First-principles data

1. Al₂C₄W₃Zr₃ (P3̄m1, #164), neutral Al-on-C antisite defect (site 1 of 2), 48 atoms per supercell: HSE06 DOS within ~0.4 eV of EF 0.294 states/eV per atom
2. Co₅Hf (F4̄3m, #216), Cu dopant on a Co site (16-fold site), site fraction 1/20: MGGAC DOS within ~0.4 eV of EF 0.877 states/eV per atom, electron spin polarization in an energy window around EF -55.88 %, total magnetic moment per cell 28.25 Bohr magnetons, largest on-site spin moment 1.873 Bohr magnetons
3. Ba₃MgO (Pm3̄m, #221), Sn dopant on a Mg site, site fraction 1/8: HSE06 DOS within ~0.4 eV of EF 0.704 states/eV per atom
4. AsSc₄Te₃ (Cmmm, #65), Si dopant on an As site, site fraction 1/4: PBEsol DOS within ~0.4 eV of EF 0.531 states/eV per atom